Computed values

RuCu3Al6 (P3m1) was studied in r²SCAN, where its bulk modulus equals 126 GPa.
MoIrNi (P21/m) was studied in r²SCAN, where its bulk modulus equals 296 GPa.
LaFe2CoC (P4/mmm) was studied in PBEsol, where its bulk modulus equals 184 GPa.
Within SevenNet-l3i5 (machine-learned potential), Sc5RhAu4 (P4/mmm) is found to have a bulk modulus of 112 GPa.
Cd3MgS2Te2 (Pmm2) was studied in r²SCAN, where its bulk modulus equals 49 GPa.
Within PET-OMAD-S+D3(BJ) (machine-learned potential), Al2SeSCl2 (Pm) is found to have a bulk modulus of 28 GPa.
Mg2Cd2Se3Te (C2) was studied in PET-MAD-S 1.6+D3(BJ) (machine-learned potential), where its bulk modulus equals 46 GPa.
Li2TiBr6 (P-31m) was studied in MACE-MPA-0+D3(BJ) (machine-learned potential), where its bulk modulus equals 18 GPa.
Mn3NP (Cmcm) was studied in r²SCAN (remark: doubtful), where its bulk modulus equals 118 GPa.
TiMo (C2/m) was studied in PBEsol, where its bulk modulus equals 182 GPa.
MnCoTiSi2 (I-4m2) was studied in LDA, where its bulk modulus equals 195 GPa.
Within SevenNet-0+D3(BJ) (machine-learned potential), PbP2O6F2 (P-3) (remark: doubtful: it relaxed to a cell whose proportions differ from the given one's by over 8%) is found to have a bulk modulus of 12 GPa.
Ag2SiTe3 (Imm2) was studied in PBEsol, where its bulk modulus equals 50 GPa.
HgGaSbTe (R3m) was studied in PBEsol, where its bulk modulus equals 46 GPa.
Within PET-OMAD-S (machine-learned potential), Na2SrCdSb2 (P-4m2) is found to have a bulk modulus of 23 GPa.
ZrCu4Cd (F-43m) was studied in r²SCAN, where its bulk modulus equals 142 GPa.